Calculated properties

Task: estimate the r²SCAN result for a dilute Se impurity in B20 CoSi [P2$_1$3] (remark: it replaces Si; with a chemical potential of -0.96 eV for the replaced atom).
Answer: heat of solution from its element 2.10 eV

Task: estimate the r²SCAN result for a dilute W impurity in Mg$_3$La$_2$Ca [P4/mmm] (remark: it replaces Mg; with a chemical potential of -0.23 eV for the replaced atom).
Answer: heat of solution from its element 2.16 eV

Task: estimate the r²SCAN result for a dilute N solute on O's site in Ba2ZrRuO6 [Fm-3m] (remark: with a chemical potential of -2.23 eV for the replaced atom).
Answer: heat of solution from its element 1.48 eV

Task: estimate the r²SCAN result for a dilute Sn solute in Eu2Mn5Al12 [R-3m] (remark: it replaces Mn; with a chemical potential of -0.49 eV for the replaced atom).
Answer: heat of solution from its element 0.32 eV

Task: estimate the r²SCAN result for a dilute Sn impurity in Ni2In-type AlZr$_2$ (remark: it replaces Al; with a chemical potential of -1.16 eV for the replaced atom).
Answer: heat of solution from its element -1.60 eV

Task: estimate the r²SCAN result for a dilute Co impurity in face-centered tetragonal In (remark: it replaces In).
Answer: heat of solution from its element 1.58 eV, heat of solution at saturation 1.62 eV, change of volume -19.4 Å³ per solute atom and solute moment 2.0 μB

Q: What does r²SCAN give for a dilute As impurity in ordered TiGe$_{1.5}$Si$_{0.5}$ [C222$_1$] (remark: it replaces Si; with a chemical potential of -0.27 eV for the replaced atom)?
A: The heat of solution from its element is -0.48 eV.

Q: What does r²SCAN give for a dilute Cu impurity in Ni$_2$SrP$_2$ [I4/mmm] (remark: it replaces Ni; with a chemical potential of -0.71 eV for the replaced atom)?
A: The heat of solution from its element is -0.02 eV.

Q: What does r²SCAN give for a dilute Mn impurity in η-Ta$_2$N$_3$ (remark: it replaces Ta; with a chemical potential of -1.7 eV for the replaced atom)?
A: The heat of solution from its element is 1.18 eV.

Q: What does r²SCAN give for a dilute Te impurity in Ti$_2$ScN$_3$ [Immm] (remark: it replaces Ti; with a chemical potential of -2.86 eV for the replaced atom)?
A: The heat of solution from its element is 6.34 eV.

Q: What does r²SCAN give for a dilute As impurity in L12 Al$_3$Sc (remark: it replaces Al; with a chemical potential of -0.33 eV for the replaced atom)?
A: The heat of solution from its element is 0.04 eV.

Q: What does r²SCAN give for a dilute Sb impurity in tetragonal MoB (remark: it replaces Mo; with a chemical potential of -0.75 eV for the replaced atom)?
A: The heat of solution from its element is 5.37 eV.

Q: What does r²SCAN give for a dilute Co impurity in β-Sn (remark: it replaces Sn)?
A: The heat of solution from its element is 1.33 eV, the change of volume is -16.9 Å³ per solute atom and the solute moment is 1.0 μB.

Q: What does r²SCAN give for a dilute Sn solute in Ti4Ni2O [Fd-3m] (remark: it replaces Ni; with a chemical potential of -0.94 eV for the replaced atom)?
A: The heat of solution from its element is -0.17 eV.

Q: What does r²SCAN give for dilute B replacing Ge (BGe) in Pd$_2$YGe$_2$ [I4/mmm] (remark: with a chemical potential of -0.35 eV for the replaced atom)?
A: The heat of solution from its element is 0.85 eV.

Q: What does r²SCAN give for a dilute Y impurity in GaCr$_2$C [P6$_3$/mmc] (remark: it replaces Cr; with a chemical potential of -0.17 eV for the replaced atom)?
A: The heat of solution from its element is -0.31 eV.